Computed values

r2SCAN+rVV10 run on (101) surface of α-cristobalite SiO2 with 4.9 Q³ silanols/nm², band of the antisymmetric C-H stretch of CH2 bonded to C and N (mixed with the symmetric C-H stretch of CH3 bonded to C; the higher in wavenumber of 2 such; one mode per cell) at the reacting site after the step O-H* + Hf(NEtMe)4 → O-Hf(NEtMe)3* + HNEtMe, A_cell = 1.6 nm² (remark: the product may have lower forms) finished: mean length of the stretching bonds = 1.098 Å, Cartesian force constant between the bond's two atoms (along the bond) = 28.2 eV/Å², share of the named motion in the band = 49 %
PBEsol run on hydroxylated α-Al2O3(0001) (15.3 bridging OH/nm²), band of the O-H stretch of weakly hydrogen-bonded OH bonded to two Al and Mo (one mode per cell) at the reacting site after the step O-H* + O-MoF5* → (O)2MoF4* + HF (earlier: MoF6 binds at O-H and loses F as HF), A_cell = 1.4 nm² (remark: the product may have lower forms) finished: mean length of the stretching bonds = 0.976 Å
rev-vdW-DF2 run on hydrogen-covered 2×1 silicon (001) surface, band of the Si-H stretch of SiH2 bonded to two Si (4 modes per cell) at the reacting site before the step H* + H* → H2(g) (with both atoms from the first of two neighbouring top atoms that aren't dimerised (SiH-H and SiH-H); each site atom also has an outer H), A_cell = 2.4 nm² finished: mean length of the stretching bonds = 1.501 Å
rev-vdW-DF2 run on hydroxylated (-111)-oriented monoclinic HfO2 surface with 2.3 × 10¹⁴ terminal and 2.3 × 10¹⁴ bridging OH per cm², band of the C-N stretch of NH bonded to C and Hf (mixed with the bend of CH bonded to two C; one mode per cell) at the reacting site after the step OH* + aniline → NHPh* + H2O, A_cell = 1.3 nm² (remark: the product may have lower forms) finished: mean length of the stretching bonds = 1.406 Å
PBEsol run on amorphous Si3N4 with 4.3 NH2 and 4.3 NH per nm², band of the Si-N stretch of NH bonded to two Si (mixed with the rock of NH2 bonded to Si; bend of NH bonded to two Si; one mode per cell), 1.2 nm² cell (remark: one small patch, and a learned potential made the glass) finished: mean length of the stretching bonds = 1.719 Å